BEEF-vdW on rev-vdW-DF2 geometries gives an ordered monolayer of the phosphonic acid C12H11O3P (R-PO(OH)2 → RPO3H* + ½ H2, R = biphenyl-4-yl) on bare (111)-oriented platinum surface (remark: not checked against measurements; a small difference, which magnifies errors) a reaction energy per additional molecule as coverage goes from 3.75 to 4.28 nm⁻² (negative if favourable) of 0.9 eV.

optB88-vdW on rev-vdW-DF2 geometries gives an ordered monolayer of the sulfonic acid C10H5F17O3S (R-SO3H → RSO3* + H*, R = 1H,1H,2H,2H-perfluorodecyl, H* on a surface anion) on bare monoclinic ZrO2(-111) (remark: not checked against measurements; a small difference, which magnifies errors) a reaction energy per additional molecule as coverage goes from 2.25 to 3.38 nm⁻² (negative if favourable) of -3.4 eV.

BEEF-vdW on rev-vdW-DF2 geometries predicts that an ordered monolayer of the carboxylic acid C9H18O2 (R-COOH → RCOO* + ½ H2, R = octyl) on bare θ-TaN(0001), ending in Ta (remark: not checked against measurements; the uncoated surface has a lower, rebuilt form; a small difference, which magnifies errors; at one density or more, a carboxylate has bent over, and binds through its carbon too) has a reaction energy per additional molecule as coverage goes from 3.84 to 4.48 nm⁻² (negative if favourable) of -1.9 eV and a reaction energy per additional molecule as coverage goes from 4.48 to 5.38 nm⁻² (negative if favourable) of -1.0 eV.

rev-vdW-DF2 gives an ordered monolayer of the silanetriol C10H7F17O3Si (O-H* + R-Si(OH)3 → O-Si(OH)2R* + H2O, R = 1H,1H,2H,2H-perfluorodecyl) on hydroxylated wurtzite ZnO(0001), with 5.6 bridging OH per nm² (remark: not checked against measurements; the polar slab has an unscreened field; the silanes aren't cross-linked; a small difference, which magnifies errors; at one density or more, protons moved, so the layer isn't quite the equation's product; at one density or more, includes a rearrangement of the surface) a reaction energy per additional molecule as coverage goes from 2.22 to 2.77 nm⁻² (negative if favourable) of -4.4 eV and a reaction energy per additional molecule as coverage goes from 2.77 to 3.70 nm⁻² (negative if favourable) of -0.3 eV.